With MS0, we obtain for Ru₂AuAl₃(110) surface (space group P4/mmm, tetragonal) (6.5 Å thick film) a work function Φ of 4.82 eV.

With GFN1-xTB (tight binding), we obtain for N substituting for C (next to 3 Ge and 1 Si) in Ge3SiC (space group Cm) (1 in 6) a DOS near EF (about ±0.4 eV) of 0.129 states/eV per atom.

With GAM, we obtain for In replacing Zn in SrPtZn (space group P6̄m2, hexagonal) (1 of 8 replaced) an energy of substitution of 0.13 eV.

Calculations on Sc2SiGeO7 (space group Imma) with DFT (r2SCAN) yield a harmonic mean of the directional hole effective masses of 1.619 mₑ.

With DFT (LDA), we obtain for gray As (+2.4% biaxial strain in the (0001) plane) a calculated energy of the lowest unoccupied state relative to the highest occupied state of 0.000 eV.

With DFT (r2SCAN), we obtain for Cd replacing Cu in chalcopyrite CuBSe₂ (1 of 10 replaced) a unit-cell edge length a of 5.337 angstrom, a length of lattice vector c of 9.691 angstrom, an average distance from the impurity site to the 4 nearest atoms of 2.582 angstrom and a volume change per atom of 2.094 %.

With PBEsol+U, we obtain for Ba₂SrZn₃O₆ (space group C2, monoclinic) (remark: doubtful: it includes the strain energy of another functional's geometry) an excess enthalpy over a mechanical mixture of P3121 BaZnO₂ and P3121 SrZnO₂ of 2.141 meV per atom.

With DFT (r2SCAN), we obtain for PdZnF₆(112̄0) surface (space group R3̄, rhombohedral) (7.5 Å thick film) a conduction band minimum below the vacuum level of 8.24 eV.

With PET-OMat-S (machine-learned potential), we obtain for RuNi₃Al₄ (space group P4/mmm, tetragonal) a GH of 82.07 GPa, a VRH-averaged elastic modulus E of 211.1 GPa, an elastic modulus C11 of 224.7 GPa, an elastic modulus C12 of 132.0 GPa, an elastic modulus C13 of 130.1 GPa and an elastic modulus C33 of 246.9 GPa.

With HSE12, we obtain for a neutral Bi antisite on the Mn site in Mn₂BiTe (space group P6̄m2, hexagonal) (supercell size: 32 atoms) a net spin magnetization integrated over the cell of 62.5 μB and a largest on-site spin moment of 4.452 μB.

With N12-SX, we obtain for N replacing O (site 2 of 9) in US₂O₉ (space group P1̄, triclinic) (5.56% N doping) a calculated energy of the lowest unoccupied state relative to the highest occupied state of 3.016 eV, a net spin magnetization integrated over the cell of 1 μB and a largest on-site spin moment of 0.534 μB.

Calculations on CuSn₂As₃(010) surface (space group Cc, monoclinic) (12.4 Å thick film) with hybrid DFT (HSE06) (remark: doubtful: it includes the strain energy of another functional's geometry) yield a surface energy σ of 0.59 J/m².

With DFT (LDA), we obtain for Ta₂CN(112̄0) surface (space group P6̄m2, hexagonal) (8.9 Å thick film) a DOS near EF (about ±0.2 eV) of 0.508 states/eV per atom.

With hybrid DFT (HSE06), we obtain for MgSnFeF₆(100) surface (space group C2, monoclinic) (10.5 Å thick film) a VBM depth below vacuum of 5.69 eV.

With DFT (PBEsol), we obtain for Au replacing Si (site 1 of 3) in orthorhombic BaSi₂ (1 of 32 replaced) (remark: doubtful) a net spin magnetization integrated over the cell of 0.496 μB and a largest on-site spin moment of 0.040 μB.

Calculations on Ta₆WMo₅(001) surface (space group Immm, orthorhombic) (20.3 Å thick film) with hybrid DFT (HSE06) yield a work function Φ of 4.72 eV.